DFT results

Within r2SCAN meta-GGA, trigonal C3HfTa2 (10-10) [P-3m1] (11.1 Å thick layer) is found to have a density of states within about 0.2 eV of the Fermi energy of 0.269 states/eV per atom.
hexagonal NbReSi (10-10) [P-62m] (17.9 Å thick layer) was studied in DFT (PBE), where its density of states within about 0.2 eV of the Fermi energy equals 0.560 states/eV per atom.
CSnTi2 MAX phase (11-20) (7.9 Å thick layer) was studied in DFT (PBE), where its density of states within about 0.2 eV of the Fermi energy equals 0.584 states/eV per atom.
Within DFT (PBE), orthorhombic B2CoFe (010) [Pmc2_1] (3.9 Å thick layer) is found to have a density of states within about 0.2 eV of the Fermi energy of 0.960 states/eV per atom, a spin polarization P close to the Fermi level of -72.25 % and a largest local magnetic moment (spin contribution) of 2.372 μB.
monoclinic Al5Cu [P2/m] was studied in PW91, where its density of states within about 0.2 eV of the Fermi energy equals 0.387 states/eV per atom.
Within PBEsol+SOC, orthorhombic Ge2IrPt (100) [Pmn2_1] (3.7 Å thick layer) is found to have a density of states within about 0.2 eV of the Fermi energy of 0.684 states/eV per atom.
Within RPBE, rock-salt InP [Fm-3m] is found to have a density of states within about 0.2 eV of the Fermi energy of 0.517 states/eV per atom and a ⟨vF⟩ of 7.208 10⁵ m/s.
Within RPBE, the (110) surface of VPtSi [F-43m] (6.2 Å film) (remark: doubtful) is found to have a density of states within about 0.2 eV of the Fermi energy of 0.843 states/eV per atom, a spin polarization P close to the Fermi level of -0.22 % and a largest local magnetic moment (spin contribution) of 1.922 μB.
Within PW91, orthorhombic GeSiW (010) [Cmcm] (4.0 Å thick layer) is found to have a density of states within about 0.2 eV of the Fermi energy of 0.402 states/eV per atom.
Within revPBE, a (100) slab of tungsten monophosphide (≈11 Å thick, P → Sb substitution at the outermost P sites) is found to have a density of states within about 0.2 eV of the Fermi energy of 0.421 states/eV per atom.
Within DFT (PBE), orthorhombic ordered TaGa0.5Al0.5 (110) [Pmmm] (7.0 Å thick layer) is found to have a density of states within about 0.2 eV of the Fermi energy of 0.558 states/eV per atom.
trigonal ordered Ba0.5Sr0.5Ga1.5Al0.5 (11-20) [P3m1] (4.4 Å thick layer) was studied in DFT-LDA (remark: doubtful), where its density of states within about 0.2 eV of the Fermi energy equals 0.512 states/eV per atom.